Calculated properties

According to GLLB-SC, CaTi2GeO6 in Fm-3m has a theoretical VBM–CBM gap of 4.13 eV.